Computed values

At the DFT (r2SCAN) level, the Cu1 Hf2 Si2(10-1) surface (space group C2/m, #12) shows a vacuum work function of 3.99 eV.
According to DFT (r2SCAN), the Ta4 W1(121) surface (space group I4/m, #87) has a vacuum work function of 4.82 eV.